Formula; Case; Functional; Remark; Result
bare NiSi(010), in the setting Pnma, whose b is the shortest axis; "reaction HfCl4 → HfCl3* + Cl* at a full inhibitor layer of butanethiol (bound by BuSH → C4H9S* + H*; 4.4 per nm²), less one molecule per cell,, 1.13 nm² cell"; rev-vdW-DF2//r2SCAN+rVV10; "not checked against measurements; other bonds change too; the reference layer relaxed to a lower form; the slab has a lower form"; reaction energy before product desorption, relative to the separated reactants -0.62 eV
elementary step SiF3CH3* + * → SiF2CH3* + F* on tetragonal WSi2(112) with Si termination; -; harmonic transition-state theory on RPBE//rev-vdW-DF2; -; "log10(k_rev/s⁻¹) at 300 °C, per site at unit coverages -6.0; log10 of the probability of reaction per surface impingement from the gas at 300 °C -16.1"